At the GGA-PBE level, fcc platinum shows an elastic constant C44 of 67.09 GPa. Experimentally, it has a C44 of 76.5 GPa (single crystal, 300 K). At the MACE-MPA-0 (machine-learned potential) level, LaO<sub>6</sub>Ru<sub>2</sub>Sc (space group No. 146) shows an elastic constant C44 of 47.45 GPa, a Poisson's ratio (Hill average) of 0.395, a longitudinal speed of sound in a polycrystal of 5.405 km/s, a transverse speed of sound in a polycrystal of 2.250 km/s and an elastic Debye temperature of 327.7 K. At the r²SCAN level, L12 LaTl<sub>3</sub> (space group No. 221) shows an elastic constant C44 of 25.72 GPa, a Poisson's ratio (Hill average) of 0.312, a longitudinal speed of sound in a polycrystal of 2.715 km/s, a transverse speed of sound in a polycrystal of 1.419 km/s and an elastic Debye temperature of 154.5 K. According to EAM (force field), Fe<sub>2</sub>Pd<sub>3</sub>Pt<sub>3</sub> (space group No. 99) has an elastic constant C44 of 95.68 GPa, a Poisson's ratio (Hill average) of 0.361, a longitudinal speed of sound in a polycrystal of 4.622 km/s, a transverse speed of sound in a polycrystal of 2.153 km/s and an elastic Debye temperature of 300.3 K.